* clean (110)-oriented RuAl surface, C atom (in C12H13Ru; bonded to 2 H and 2 C; one of 2 alike) of reacted (benzene)(1,3-cyclohexadiene)ruthenium (split into C12H13Ru (on Al and Ru) and H (on Ru)), coverage = 1.00/nm2: RPBE ΔSCF on r²SCAN+rVV10 geometries (remark: its lab check passed, but had no case like this; other products may be lower; the hole is probably overscreened in this small cell; a charge-transfer final state, so the main line may lie higher) core-level C 1s binding energy (from the Fermi level, calibrated to one measured line) 285.28 eV
* bare NiSi (010) substrate (Pnma axes, b < a, c), C atom (in C2H5S; bonded to 3 H and C) of reacted EtSH (split into C2H5S (on Si) and H (on Si)), coverage = 0.89/nm2: r²SCAN ΔSCF on r²SCAN+rVV10 geometries (remark: its lab check passed, but had no case like this; the thin slab distorts; the surface is metastable, as it has a lower form; other products may be lower) core-level C 1s binding energy (from the Fermi level, calibrated to one measured line) 285.17 eV